DFT results

La2Ru3CoPb4 in P-4m2, #115 by PET-OMat-S (machine-learned potential) -> mean atomic volume 24 A^3/atom
anti-Ruddlesden–Popper Ca4As2O in I4/mmm, #139 by PBEsol -> mean atomic volume 22 A^3/atom